SrAl2Sb2O7 [R32]; r²SCAN; high-frequency dielectric constant ε∞ (r2SCAN): 3.30
CdAl4As4Se [R3m]; r²SCAN; high-frequency dielectric constant ε∞ (r2SCAN): 7.94
CuCdAlTe3 [Cm]; r²SCAN; high-frequency dielectric constant ε∞ (r2SCAN): 8.42
In5P3S3 [Pmm2]; r²SCAN; high-frequency dielectric constant ε∞ (r2SCAN): 7.22
magnesium telluride (MgTe) [F-43m]; r²SCAN; high-frequency dielectric constant ε∞ (r2SCAN): 4.97
Hf3SnO8 [P1]; r²SCAN; high-frequency dielectric constant ε∞ (r2SCAN): 4.46
chalcopyrite copper aluminium diselenide; r²SCAN; high-frequency dielectric constant ε∞ (r2SCAN): 6.86; vs measured: electronic permittivity 6.3 (chalcopyrite, from refractive index squared)
ScIn3S6 [R3]; r²SCAN; high-frequency dielectric constant ε∞ (r2SCAN): 7.75
zinc metagermanate (ZnGeO3) [C2/c]; r²SCAN; high-frequency dielectric constant ε∞ (r2SCAN): 3.73
TmCuW2O8 [P2/c]; r²SCAN; high-frequency dielectric constant ε∞ (r2SCAN): 6.40
Ca4Sb2O9 [P-3c1]; r²SCAN; high-frequency dielectric constant ε∞ (r2SCAN): 3.43
NaCuTe [P4/nmm]; r²SCAN; high-frequency dielectric constant ε∞ (r2SCAN): 7.50
Ca2HgSe3 [Cc]; r²SCAN; high-frequency dielectric constant ε∞ (r2SCAN): 4.92
HoVO4 [I41/amd]; r²SCAN; high-frequency dielectric constant ε∞ (r2SCAN): 4.00
BaWTeO5F2 [P2_1/c]; r²SCAN; high-frequency dielectric constant ε∞ (r2SCAN): 3.73
BiNbO4 [P-1]; r²SCAN; high-frequency dielectric constant ε∞ (r2SCAN): 5.76